Simulation summary

* TaW4S9Te (No. 160), neutral Te on the W site (Te_W) (site 1 of 4), 45-atom cell, from the pure elements: HSE06 (remark: doubtful: it includes the strain energy of another functional's geometry) E_f 6.24 eV
* Fe5Pt3 (No. 65), neutral Fe on the Pt site (Fe_Pt) (next to 8 Fe and 4 Pt), 32-atom cell, Pt-rich: r²SCAN E_f 1.16 eV
* Pd2AgSe4 (No. 227), neutral Ag on the Pd site (Ag_Pd), 56-atom cell, from the pure elements: optB86b-vdW (remark: doubtful: it includes the strain energy of another functional's geometry) E_f 1.08 eV
* Ti3Ta4NbC4 (No. 156), neutral Nb vacancy (V_Nb), 48-atom cell, from the pure elements: GGA-PBEsol E_f 4.93 eV